{"formula": "Cu2CdIn2Se5", "sg": "Cm", "case": "-1.6% biaxial strain in the (001) plane", "xc": "HSE06", "computed band gap [eV]": 0.62}
{"formula": "BaCoC2O6", "sg": "R-3m", "case": "spins alternating (10-11) planes", "xc": "HSE12s", "remark": "doubtful: the cells may be in different spin or electronic states, so their differences needn't come from the stated change", "computed band gap [eV]": 6.02}
{"formula": "tetragonal Mg4CuGa", "sg": "I422", "case": "+0.8% biaxial strain in the (110) plane", "xc": "vdW-DF-cx", "computed band gap [eV]": 0.00}
{"formula": "cubic SrNbS3", "sg": "Pm-3m", "xc": "r2SCAN+SOC", "density of states within about 0.2 eV of the Fermi level [states/eV per atom]": 0.275}
{"formula": "ZnSnCl6", "sg": "P312", "xc": "r2SCAN", "bulk modulus [GPa]": 43}
{"formula": "Sr2AlNbO6", "sg": "Fm-3m", "xc": "PBEsol", "volume [Å³ per atom]": 11.7}
{"formula": "trigonal In3AlP2Sb2", "sg": "P3m1", "xc": "PET-OMAD-S (machine-learned potential)", "bulk modulus [GPa]": 53}
{"formula": "orthorhombic CdPb3Zn2O6", "sg": "Cmm2", "xc": "MS1", "remark": "doubtful: it includes the strain energy of another functional's geometry", "formation energy [eV per atom]": -0.95}
{"formula": "monoclinic Zr2CrWN4", "sg": "C2/m", "case": "on the lattice of Zr2TiWN4", "xc": "r2SCAN", "mean distance to the nearest neighbour [Å]": 2.160, "mean distance from the Cr site to its 6 nearest neighbours [Å]": 2.118}
{"formula": "tetragonal Be2CuAlTe4", "sg": "I-42m", "xc": "SevenNet-l3i5 (machine-learned potential)", "formation energy [eV per atom]": -0.35}
{"formula": "triclinic Fe2Si8As3P5", "sg": "P1", "case": "P1 order with 42% unlike pairs", "xc": "PET-OMat-S (machine-learned potential)", "volume [Å³ per atom]": 16.9}
{"formula": "monoclinic Ta2MoWSi2C6", "sg": "Cm", "case": "+2.4% biaxial strain in the (001) plane", "xc": "HSE06", "computed band gap [eV]": 0.00}
{"formula": "TaZn7", "sg": "Fm-3m", "xc": "r2SCAN", "lattice constant a [Å]": 7.796, "density [g/cm³]": 8.954, "mean distance to the nearest neighbour [Å]": 2.756, "shortest distance from Ta to its first shell of neighbours [Å]": 2.756, "longest distance from Ta to its first shell of neighbours [Å]": 2.756}
{"formula": "NbAlMo6", "sg": "P4/mmm", "case": "+4.5% biaxial strain in the (001) plane, other dimensions held", "xc": "PBEsol", "density of states within about 0.2 eV of the Fermi level [states/eV per atom]": 0.989, "energy relative to the unstrained cell [meV/atom]": 92.91, "mean in-plane stress, positive in tension [GPa]": 19.55}
{"formula": "triclinic Co9AgCu2", "sg": "P-1", "case": "-1.5% biaxial strain in the (001) plane, other dimensions held", "xc": "r2SCAN", "density of states within about 0.4 eV of the Fermi level [states/eV per atom]": 0.815, "spin polarisation near the Fermi level [%]": -69.18, "largest spin moment on one atom [μB]": 1.912}
{"formula": "HgGaSe2", "sg": "I4/mcm", "case": "at 2 GPa", "xc": "r2SCAN", "lattice constant a [Å]": 7.826, "lattice constant c [Å]": 6.114, "density [g/cm³]": 7.598, "mean distance to the nearest neighbour [Å]": 2.576, "shortest distance from Hg to its first shell of neighbours [Å]": 3.057, "longest distance from Hg to its first shell of neighbours [Å]": 3.286}